Simulation summary

| compound | case | method | remark | result |
|---|---|---|---|---|
| amorphous InGaZnO4 with a surface OH density of 6.9 nm⁻² | surface In atom (bonded to 4 O, and to 2 F of the adsorbate; 1.2 Å below the adsorbate-free surface's top heavy atom) beside reacted ClF3 (split into ClF2O (with O from the slab, on In) and F (on In)), coverage = 0.86/nm2 | PBEsol ΔSCF on r2SCAN+rVV10 geometries | its lab check passed, but had no case like this; one small patch, and a learned potential made the glass; the surface is metastable, as it has a lower form; other products may be lower | E_B(In 3d5/2) − E_B(substrate In 3d5/2) 0.33 eV |
| bare bixbyite In2O3(111) | surface In atom (bonded to 5 O, and to Cl of the adsorbate; 1.0 Å below the adsorbate-free surface's top heavy atom; one of 2 alike) beside the adsorbed product of the step HfCl4 → HfCl3* + Cl*, coverage 0.56 per nm² | PBEsol ΔSCF on r2SCAN+rVV10 geometries | its lab check passed, but had no case like this; the product may have lower forms | E_B(In 3d5/2) − E_B(substrate In 3d5/2) 0.09 eV |
| clean (110) surface of InP | surface In atom (bonded to 2 P, and to 2 O of the adsorbate; 0.2 Å below the adsorbate-free surface's top heavy atom) beside reacted O3 (split into 3 × O (on In and P)), coverage = 0.68/nm2 | PBEsol ΔSCF on r2SCAN+rVV10 geometries | its lab check passed, but had no case like this; other products may be lower | E_B(In 3d5/2) − E_B(substrate In 3d5/2) 0.35 eV |
| α-cristobalite SiO2(101) slab with single (Q3) silanols at a coverage of 4.9 nm⁻² | In atom (in CH4InO; bonded to O and C, and to 2 O of the surface) of the adsorbed product of the step O-InMe2* + H2O → O-InMe(OH)* + CH4 (earlier: InMe3 binds at O-H and loses Me as CH4), coverage = 0.61/nm2 | PBEsol ΔSCF on r2SCAN+rVV10 geometries | not checked against measurements; the product may have lower forms | In 3d5/2 BE shift (ref. In with 3 C neighbors in InMe3 gas) 0.52 eV |
| (0001)-oriented β-Si3N4 with surface concentrations of 6.0 × 10¹⁴ NH2/cm² and 6.0 × 10¹⁴ NH/cm² | In atom (in CH5InN; bonded to N and C, and to 3 N of the surface) of the adsorbed product of the step N-InMe2* + NH3 → N-InMe(NH2)* + CH4 (earlier: InMe3 binds at N-H and loses Me as CH4), coverage = 0.67/nm2 | HSE06 ΔSCF on r2SCAN+rVV10 geometries | not checked against measurements; the product may have lower forms | In 3d5/2 BE shift (ref. In with 3 C neighbors in InMe3 gas) -2.48 eV |